Computed values

monoclinic HfO2 (space group P21/c), S on O's site next to a vacancy of O, charge +1, spin 1/2, on the O site with 3 Hf at a mean 2.08 Å and the O site with 3 Hf at a mean 2.08 Å, about C1 symmetry, nucleus: Hf with 5 O at 2.07 to 2.16 Å and 1 S at 2.37 Å, 3.56 Å from the atom with the most spin / r²SCAN on HSE06 geometries (remark: hardly checked against measurements for such a metal; the orbital term is left out, and may be large; the isotropic part lacks core polarization) / ¹⁷⁷Hf isotropic hyperfine parameter a_iso 7.30 MHz / ¹⁷⁷Hf anisotropic hyperfine parameter b (A∥ = a + 2b) 4.57 MHz
HfZrO4 (space group Pc), Ga on Hf's site next to a vacancy of O, polar orthorhombic phase, Hf and Zr in alternate (001) planes, charge 0, spin 1/2, on the O site with 2 Hf and 1 Zr at a mean 2.11 Å, about C1 symmetry, nucleus: Hf with 6 O at 2.00 to 2.23 Å, 3.97 Å from the atom with the most spin / DD-PBE0 on HSE06 geometries (remark: this charge is never the stable one; the isotropic part lacks core polarization) / ¹⁷⁷Hf isotropic hyperfine parameter a_iso 10.4 MHz / ¹⁷⁷Hf anisotropic hyperfine parameter b (A∥ = a + 2b) 2.25 MHz